Simulation summary

Au2 Ni4 Sn7, (001) film, about 8 Å thick (on the ordered crystal's own axes), with Pb for the outermost Sn by DFT-HSE06 -> D(E) averaged from about 0.2 eV below to about 0.2 eV above EF 0.482 states/eV per atom
Ga2 Hf1 Nb2 (P4/mbm, tetragonal), (100) face, 10.5 Å film by DFT-r2SCAN -> computed energy band gap 0.0 eV
MgZrAg (P4/nmm), (100) surface, 11.5 Å film by r²SCAN+SOC (remark: doubtful: it includes the strain energy of another functional's geometry) -> surface formation energy 1.4 J/m²
Pd2In (C2/m), (110) surface, 3.7 Å film by DFT-HSE06 -> computed energy band gap 0.0 eV
Ag4 Ca5 Zn1 (P4/mmm, tetragonal), (101) face, 14.3 Å film by HSEsol -> D(E) averaged from about 0.2 eV below to about 0.2 eV above EF 0.560 states/eV per atom
MoWCrPdN (Pmmm) by DFT-r2SCAN -> D(E) averaged from about 0.4 eV below to about 0.4 eV above EF 0.884 states/eV per atom, E_mix (ref. Mo₂CrPdN and W₂CrPdN, both P4/mmm) 32.89 meV/atom
Nb7 Ta2 (C2/m, monoclinic), (010) face, 9.3 Å film by DFT-r2SCAN -> work function 4.7 eV
Mo1 W2, (101) film, about 12 Å thick ({310} on the underlying cubic axes), with Ta for the outermost W by DFT-r2SCAN -> work function 3.8 eV
eldfellite (NaFeS₂O₈), neutral H in an interstitial position (Hᵢ), 36-atom cell by GAM (remark: not the ground state) -> total spin moment per cell 14 μ_B, largest atomic spin magnetic moment 3.971 μ_B
Mo2 V1 (P2₁/m, monoclinic), (010) face, 10.9 Å film by DFT-r2SCAN -> ⟨dNN⟩ 2.595 angstrom, slab thickness d between the centres of the outermost atoms 8.675 angstrom, shortest interatomic distance 2.547 angstrom
Ir1 Ru2 Sc3 (P-3m1, trigonal) by PET-OMat-S (machine-learned potential) -> E_form -0.7 eV per atom
Ba1 O6 Ru2 (P-31m, trigonal), (11-20) face, 5.3 Å film by DFT-PBEsol -> E_vac − E_CBM 4.7 eV
In2AlNP2 (Imm2), (010) surface, 9.8 Å film by HISS -> E_vac − E_CBM 4.0 eV
S2 Se2 Te1 Zn5 (P1, triclinic) by optB88-vdW (remark: doubtful: it includes the strain energy of another functional's geometry) -> E_mix (ref. Zn₅S₃Se₂ and Zn₅Te₃Se₂, both C2) 13.41 meV/atom
Nd1 O2 (C2/m, monoclinic) by DFT-PBEsol -> lattice parameter a 6.608 angstrom, unit-cell edge length b 3.982 angstrom, lattice parameter c 6.394 angstrom, crystallographic density Dx 7.030 g/cc, ⟨dNN⟩ 2.037 angstrom, lattice parameter β (conventional cell) 98.24 °
Al1 Pd9 Zr2 (P4/mmm, tetragonal), neutral Al antisite on the Zr site (Al_Zr), 24-atom cell, from the pure elements by DFT-r2SCAN -> formation enthalpy 1.2 eV
Al1 Ni8 Zr3 (Cm, monoclinic), Sc dopant on a Zr site (Sc_Zr) (next to 1 Al, 12 Ni and 3 Zr), 1 in 9 by PET-OMat-S (machine-learned potential) -> substitution energy E_sub -0.1 eV
CaCuPd3Zn2 (Fmm2) by N12 -> E_form -0.4 eV per atom
stannite-type Cu₂CdSiTe₄, Ta dopant on a Cd site (Ta_Cd), 20% Ta by DFT-HSE06 -> total spin moment per cell 1 μ_B, largest atomic spin magnetic moment 0.911 μ_B
Cd2 Ge2 Sr1 (I4/mmm, tetragonal) by HISS -> computed energy band gap 0.0 eV
Ag1 Al2 Mn1 (P4/mmm, tetragonal), (110) face, 5.9 Å film by DFT (LDA) (remark: doubtful) -> D(E) averaged from about 0.2 eV below to about 0.2 eV above EF 0.622 states/eV per atom, spin polarization near the Fermi level -35.31 %
Nb3 Ti1 (P4/mmm, tetragonal) by DFT-HSE06 -> E_form 0.1 eV per atom
As2 Ga1 Pd7 (I4/mmm, tetragonal), neutral native Pd interstitial (Pdᵢ), 30-atom cell by DFT-PBEsol -> D(E) averaged from about 0.4 eV below to about 0.4 eV above EF 0.375 states/eV per atom
Co1 Ir1 Mo2 (P4/mmm, tetragonal), (110) face, 3.8 Å film by MS0 (remark: doubtful: it includes the strain energy of another functional's geometry) -> surface formation energy 3.2 J/m²